Calculated properties

PBEsol predicts that Mo substituting for Al at the Σ3 (111)[1-10] symmetric tilt grain boundary in CsCl-type RuAl (one solute atom per 0.62 nm²) (remark: not checked against measurements) has a segregation energy from a substitutional site in bulk RuAl (negative if bound) (most stable site) of 0.45 eV.
optB88-vdW//rev-vdW-DF2 gives the elementary step CCHCHCHCHCC* + O* → CCHCHCCHCC* + OH* on Mo(110) (remark: the same calculation in rev-vdW-DF2 missed its lab check) an activation barrier from the separately adsorbed reactants of 1.69 eV.
PBEsol on rescaled r2SCAN geometries gives the B interstitial in Al2Cu (No. 140) (energetically preferred site, B with 5 Al and 2 Cu neighbors, B2H6 as the B source, H2 released) (remark: not checked against measurements) a solution energy (without zero-point energy) of 1.20 eV and a solution energy (with zero-point energy from r2SCAN) of 0.86 eV.
r2SCAN+rVV10 gives layered hexagonal phase of GaN with a scandium cation fraction of 25%, constrained to stay flat (film constrained in plane to the (0001) net of the wurtzite phase, equibiaxial strain -1%, alloy modeled by one Ga36Sc12N48 SQS) a volume per cation site of 22.62 Å³, a c/a ratio of 1.544 and a mean in-plane stress (positive if tensile) of -25.4 GPa.
RPBE//rev-vdW-DF2 predicts that the reaction Al(CH3)ClI* → Al(CH3)Cl* + I* on Al-terminated Al3Ti(110) (remark: this method puts whole depositions too far uphill) has a reaction energy (each species adsorbed separately) of -0.03 eV.
PBE0-D3(BJ)//ωB97X-D3(BJ) predicts that the reaction SiO(OH)(g) + e⁻ → SiO⁺(g) + OH(g) + 2e⁻ (remark: not checked against measurements) has a thermochemical threshold energy at 0 K of 14.11 eV.
r2SCAN+rVV10 + transition-state theory with a kT/h prefactor predicts that O-vacancy defect near the interface of an amorphous SiO2 film on amorphous InGaZnO4 (model #2) (5.4 Å into the amorphous SiO2 from interface 1, total charge 0, reaction: Si-Si + H2S → Si-SH + H-Si) (remark: one path at one site in one model; an end point may not be fully relaxed; more than one step, with one saddle converged; the path dips below its start; not checked against measurements) has a log10 of the zero-point-corrected forward rate per second (at 125 °C) of -12.0 and a log10 of the zero-point-corrected forward rate per second (at 400 °C) of -1.6.
LDA gives a perovskite SrTiO3 supercell of 4 formula units with 1 Ti replaced by Al and another 1 by Nb (lowest arrangement found, stress-free, space group P4/m, pseudocubic axes a ≤ b ≤ c, single domain at 0 K and fixed strain) (remark: the same calculation in r2SCAN+rVV10 missed its lab check; functionals disagree over twofold along one direction; omits the quantum motion that keeps real SrTiO3 non-polar) a mean static permittivity of 87.4, a static permittivity along a of 84.5, a static permittivity along b of 84.5 and a static permittivity along c of 93.3.
LAK on r2SCAN geometries predicts that an O atom (bonded to 3 Ga; 3.79 Å from the defect) at interstitial H (charge +1; as a hydroxyl; nearest metals Ga at 2.4 Å, Ga at 2.5 Å, Ga at 2.7 Å, Ga at 3.1 Å and Ga at 3.3 Å) in amorphous Ga2O3 (a-Ga2O3) (remark: such values missed their lab check; a learned potential made the glass; includes a lasting rearrangement of the glass) has a quadrupole coupling C_Q of ¹⁷O of 5.79 MHz.
rev-vdW-DF2 predicts that CH2C(CH)N adsorbed on Si-terminated hexagonal MoSi2(10-11) has a shortest bond from adsorbate C to surface Si of 1.86 Å, a shortest bond from adsorbate C to surface Mo of 2.41 Å, a shortest bond from adsorbate N to surface Si of 1.77 Å, a shortest bond from adsorbate N to surface Mo of 2.18 Å, a longest C-H bond length within the adsorbate of 1.10 Å and a longest C-C bond length within the adsorbate of 1.53 Å.
PBEsol at r2SCAN's lattice gives the Hf–P complex (Hf_Si–P_Si) in beta-N4Si3 (No. 176) (net charge +1, C1 with pseudo-Cs symmetry) a mean distance from P to 4 N neighbours (for the defect's P) of 1.645 Å.
r2SCAN+rVV10 predicts that polar orthorhombic Hf0.5Zr0.5O2 with Ce substituting for 6.25% of the cations (lattice-matched to the polar phase's (111) plane under -1% biaxial strain, own minimum-energy orientation, cation disorder from a single Hf15Zr15Ce2O64 SQS) has a mean Bader charge of Ce of 2.41 e, a mean Bader charge of Hf of 2.73 e, a mean Bader charge of Zr of 2.69 e and a mean Bader charge of O of -1.34 e.
HSE06 gives the Cl_O defect in a Mo(110)/m-HfO2(010)/Mo(110) MIM structure with 5.6 additional O atoms per nm² (3-fold Hf-coordinated site in m-HfO2, 10.1 Å from the electrode's outermost plane at interface 1, 9.4×10¹³ cm⁻²) (remark: one site in one model; not checked against measurements) a formation energy at the electrode's Fermi level (against Cl2 molecules and O2 molecules) of 5.09 eV.
HSE06 on r2SCAN geometries predicts that an In atom (neighbours O at 2.10, 2.12, 2.13, 2.14 and 2.30 Å; H at 2.18 Å; nearest metal Zn at 2.85 Å; 2.18 Å from the defect) at an O vacancy holding two H (charge +1; as H2; the missing O was bonded to 2 In, 1 Ga and 1 Zn; nearest metals Zn at 2.2 Å, Ga at 2.3 Å, In at 2.6 Å, In at 2.6 Å and Ga at 3.2 Å) in InGaZnO4 (amorphous, low density, 4.75 g/cm³) (remark: a learned potential made the glass; this form is never the stable one in HSE06) has a net s spin on the atom (in its PAW sphere) of 0.016 electrons, a net p spin on the atom (in its PAW sphere) of 0.015 electrons and a net d spin on the atom (in its PAW sphere) of 0.010 electrons.
HSE06 on r2SCAN geometries gives an O atom (neighbours Ga at 1.81 Å (which has 3 O), Zn at 1.88 Å (4 O), Zn at 1.93 Å (5 O); 2.7 Å from the defect) at an O vacancy holding one H (charge 0; as H on metal; the missing O was bonded to 2 Ga and 1 Zn; nearest metals Zn at 1.8 Å, Ga at 1.9 Å, Zn at 2.5 Å, Ga at 2.8 Å and Ga at 3.3 Å) in amorphous Ga-Zn oxide (Ga:Zn = 1:1) (remark: not checked against measurements; a learned potential made the glass; this form is never the stable one in HSE06) an isotropic ¹⁷O hyperfine coupling of -47.3 MHz, a principal ¹⁷O hyperfine value (smallest in size) of -36.3 MHz, a principal ¹⁷O hyperfine value (middle in size) of -36.8 MHz and a principal ¹⁷O hyperfine value (largest in size) of -69.0 MHz.
scalar-relativistic MP2 gives an isolated Re⁰–Re⁰ atom pair (lowest-energy spin-unrestricted solution found) (remark: unlike r2SCAN's) a net number of unpaired spins (1.3 Å apart) of 2 and a net number of unpaired spins (1.5 Å apart) of 0.00.
r2SCAN+rVV10 gives tetragonal (P42/nmc) ZrO2 with Ge on 6.25% of the cation sites (clamped to the polar phase's (111) plane at +3% biaxial strain, in its own lowest orientation, one quasi-random Zr30Ge2O64 cell) (remark: the tetragonal cell is distorted, and is tetragonal only on average) a mean Bader charge of Ge of 2.48 e, a mean Bader charge of Zr of 2.69 e and a mean Bader charge of O of -1.34 e.
LAK ΔSCF on r2SCAN geometries gives an O atom (neighbours Zn at 1.89 Å (which has 4 O), In at 2.06 Å (5 O), In at 2.14 Å (5 O), In at 2.52 Å (6 O); 3.4 Å from the defect) at an O vacancy (charge 0; the missing O was bonded to 2 In, 1 Ga and 1 Zn; nearest metals In at 1.5 Å, In at 1.7 Å, Ga at 2.3 Å, Zn at 2.9 Å and Ga at 3.4 Å) in amorphous In-Ga-Zn oxide (In:Ga:Zn = 3:1:2) (remark: not checked against measurements; a learned potential made the glass; includes a lasting rearrangement of the glass) a core-level O 1s binding-energy shift (relative to its element's mean in the defect-free film) of -0.25 eV.
PBE0-D3(BJ) predicts that the gas-phase reaction WO2Cl2 + NH3 → WO2Cl(NH2) + HCl has a magnitude of the transition state's imaginary frequency of 491 cm-1, a N-H distance in the transition state (breaking bond) of 1.439 Å, a W-Cl distance in the transition state (breaking bond) of 3.076 Å, a Cl-H distance in the transition state (forming bond) of 1.437 Å and a W-N distance in the transition state (forming bond) of 2.034 Å.
CCSD(T)-corrected RPA+rSE//r2SCAN+rVV10 gives RuO4 adsorbed on bare α-quartz SiO2(0001), closed by siloxane bridges (coverage 0.70 per nm², intact) (remark: not checked against measurements) an adsorption energy (negative if bound) of -0.33 eV.
r2SCAN ΔSCF on r2SCAN+rVV10 geometries gives a Ru atom (in C8H8O2Ru; bonded to 6 C, and to 2 W of the surface) of reacted tricarbonyl(1,3-cyclohexadiene)ruthenium (split into C8H8O2Ru (on W) and CO (on W)) on clean W(110) (0.88 nm⁻² coverage) (remark: its lab check passed, but had no case like this; its calibration, in a metal, may not carry over; other products may be lower; less sure for a transition metal in a compound) a core-level Ru 3d5/2 binding energy (from the Fermi level, calibrated to one measured line) of 280.13 eV.
RPBE//rev-vdW-DF2 gives the NiSi2(331) surface (No. 225) (outer planes as cut: Si/Si/Ni/Si at depths of 0.0/0.6/0.9/1.2 Å) (remark: not checked against measurements) a work function of 4.80 eV. Measurements on NiSi2 (Fm-3m) find a work function of 5.03 eV.
B2GP-PLYP-D3(BJ)//ωB97X-D3(BJ) predicts that gaseous Mo(MeCp)(CO)2 (name: dicarbonyl(methylcyclopentadienyl)molybdenum) (remark: this method's mean absolute error is over its lab check's limit; a ground state's spin is unsure) has an adiabatic ionization energy of 6.93 eV.
PBEsol gives rutile-phase TiO2 doped substitutionally with 1 Sc in place of Ti and interstitially with 1 H per 8 formula units (lowest-energy config. found, stress = 0, SG P1, ideal rutile axes, a ≤ b) (remark: not checked against measurements) a lattice constant a of 4.571 Å, a lattice constant b of 4.697 Å, a lattice constant c of 2.982 Å, a volume per formula unit of 32.00 Å³ and a largest deviation of a cell angle from 90° of 1.6 degrees.
rev-vdW-DF2 gives the decomposition of surface-bound SiHCH3 to surface-bound CH3 and SiH on silicon-terminated C54-TiSi2(111) (remark: not checked against measurements) a reaction energy (each species adsorbed separately) of 0.29 eV.
CCSD(T)//ωB97X-D3(BJ) gives the gas-phase oxidative addition RhCp + H2O → RhHCp(OH) (remark: the same calculation in ωB97M-V missed its lab check on activation energies; its basis overbinds saddles with such heavy atoms, so the barrier is probably too low) an activation enthalpy at 298 K (from separated reactants, singlet path) of 6.7 kJ/mol.
B2GP-PLYP-D3(BJ)//ωB97X-D3(BJ) predicts that the reaction BCl2(AsH3)(g) + e⁻ → BCl2(g) + AsH3⁺(g) + 2e⁻ (remark: not checked against measurements) has a thermochemical threshold energy at 0 K of 10.08 eV.
optB88-vdW//rev-vdW-DF2 gives the reaction cyclo[CH2CHCHCHCHCH]* → C6H6* + H* on Si-terminated tetragonal WSi2(112) (remark: the same calculation in rev-vdW-DF2 missed its lab check) an activation barrier from the adsorbed reactant of 0.83 eV.
r2SCAN predicts that amorphous Ta2N (without spin) (remark: not checked against measurements; a learned potential made the glass) has a density of 14.87 g/cm³ and a density of states at the Fermi level of 0.42 states/(eV atom).
ωB97X-D3(BJ) gives gaseous CuH(dmap) (name: (1-dimethylamino-2-propoxo)hydridocopper) a zero-point energy of 4.920 eV.
transition-state theory on r2SCAN+rVV10 gives bis(ethylcyclopentadienyl)ruthenium adsorbed on a full inhibitor layer of trimethoxy(propyl)silane (bound by Si(nPr)(OMe)3 → SiC6H15O3* + ½ H2; 1.9 per nm²), less one molecule per cell, on clean Ru(0001) (surface cell area 1.57 nm²) (remark: not checked against measurements; with estimated vibrations) a Arrhenius activation energy of molecular desorption (250 °C) of 1.47 eV, a log10 of the prefactor of molecular desorption in s⁻¹ (250 °C) of 18.5, a log10 of the rate constant of molecular desorption in s⁻¹ (150 °C) of 0.9, a log10 of the rate constant of molecular desorption in s⁻¹ (250 °C) of 4.3 and a log10 of the rate constant of molecular desorption in s⁻¹ (350 °C) of 6.6.
a collision-limit estimate on PBE0-D3(BJ) gives the gas-phase reaction IrCp(CO)(OH2) → IrCp(CO) + H2O (remark: not checked against measurements; a ground state's spin is unsure) a log10 of an upper bound on the high-pressure rate constant in s⁻¹ (200 °C) of 9.7, a log10 of an upper bound on the high-pressure rate constant in s⁻¹ (300 °C) of 11.0 and a log10 of an upper bound on the high-pressure rate constant in s⁻¹ (400 °C) of 12.0.